[DFT (PBEsol)] AgLa₂Y (P4mm) (remark: without LO-TO splitting): highest phonon wavenumber at q = 0 (without LO–TO splitting) = 118 cm⁻¹
[SevenNet-0 (machine-learned potential)] CaLa₂AlO (P4/mmm): elastic modulus C44 = 27.73 GPa, ν_VRH = 0.319, polycrystalline longitudinal sound velocity = 4.442 km s⁻¹, vt (polycrystal) = 2.292 km s⁻¹, elastic Debye temperature θD = 263.4 K
[PET-MAD-S 1.6 (machine-learned potential)] TlSnGaF₆ (P3): softest optical mode frequency at q = 0 (negative if unstable) = -40.79 cm⁻¹
[hybrid DFT (HSE06)] In2GaAlP3Sb (Cm), +2% biaxial strain in the (001) plane: cell volume per atom = 25.5 Å3/atom
[DFT (r2SCAN)] SrPdO₃ (C2/m), biaxially strained by +1% in the (010) plane: cell volume per atom = 13.8 Å3/atom
[PBEsol+SOC] L10 MnNi: D(E) averaged from about 0.4 eV below to about 0.4 eV above EF = 1.003 states/eV per atom, largest local magnetic moment (spin contribution) = 3.166 μB, max. abs. orbital moment on a single atom = 0.018 μB
[DFT (PBEsol)] BAl₃P₃As (P3m1): bulk modulus = 90 GPa
[MS0] B2 LuZn (Pm-3m): D(E) averaged from about 0.4 eV below to about 0.4 eV above EF = 0.691 states/eV per atom